Simulation summary

Sc-Au-Zn compound ScAuZn (space group P-62m, #189) by optB88-vdW (remark: doubtful: it includes the strain energy of another functional's geometry) => energy of formation -0.68 eV/atom
Fe-Pd-Cu compound FePd$_3$Cu (space group Cmcm, #63) by HSE06 (remark: doubtful: it includes the strain energy of another functional's geometry) => energy of formation -0.33 eV/atom
zirconium vanadium telluride (ZrVTe$_4$) (space group P2/m, #10), 2D form, 1 layer by TM (remark: doubtful: it includes the strain energy of another functional's geometry) => energy of formation -0.56 eV/atom
V-Mo-Au compound V$_2$MoAu (space group P4/mmm, #123) by HSE06 (remark: doubtful: it includes the strain energy of another functional's geometry) => energy of formation 0.00 eV/atom
Zr-Pd-Sn compound ZrPdSn (space group Pnma, #62) by r2SCAN (remark: doubtful: it includes the strain energy of another functional's geometry) => energy of formation -0.70 eV/atom
La$_2$AsSe (space group P4/mmm, #123) by OFR2 (remark: doubtful: it includes the strain energy of another functional's geometry) => energy of formation -1.99 eV/atom
niobium tin selenide (NbSn$_2$Se$_6$) (space group C2/m, #12) by rVV10 => energy of formation -0.43 eV/atom
Mg-Zr-Sc-Ru compound Mg$_2$ZrSc$_5$Ru$_4$ (space group I4/mmm, #139) by PBEsol => energy of formation -0.46 eV/atom
Sc-Pt-Ga compound Sc$_3$Pt$_2$Ga$_3$ (space group P-62m, #189) by r2SCAN => energy of formation -0.97 eV/atom
Y2IrGe (space group P21/m) by optB88-vdW (remark: doubtful: it includes the strain energy of another functional's geometry) => energy of formation -0.90 eV/atom
BiAsSe$_3$ (space group R3m, #160), 2D form, 1 layer by mBEEF (remark: doubtful: it includes the strain energy of another functional's geometry) => energy of formation -0.12 eV/atom
lanthanum yttrium lutetium silicide (LaY$_6$LuSi$_8$) (space group Cm, #8) by PET-OMat-S (machine-learned potential) => energy of formation -0.81 eV/atom